DFT results

According to r2SCAN meta-GGA, an O vacancy with one H 3.3 Å away (charge 0; as H on metal; the missing O was bonded to 3 In; the metals nearest to the vacant site are In at 1.6 Å, In at 2.1 Å, In at 2.4 Å, In at 3.1 Å and In at 3.8 Å) in a-In2O3 (remark: not checked against measurements; a learned potential made the glass; this form is never the stable one in HSE06) has a second-moment width √M2 of the full In, Ga and H ESR hyperfine envelope of 210.9 mT, a square root of the second central moment of the full EPR spectrum due to In, Ga and H hyperfine interactions without the nucleus contributing most of 132.0 mT and a participation ratio P of the spin distribution (~180-atom cell, whole cell = 1) of 0.063.
According to r2SCAN ΔSCF on r2SCAN+rVV10 geometries, a C atom (in C4H10AlO; bonded to 3 H and C; one of 2 alike) of the adsorbed product of the step O-H* + AlMe2(OiPr) → O-AlMe(OiPr)* + CH4 on amorphous Ta2O5 surface at a coverage of 4.7 OH per nm² (coverage 0.79 per nm²) (remark: its lab check passed, but had no case like this; one small patch, and a learned potential made the glass; the surface is metastable, as it has a lower form; the product may have lower forms) has a binding energy Eb of the carbon 1s level with respect to the vacuum level of the surface without adsorbates (calibrated to one measured line) of 289.32 eV.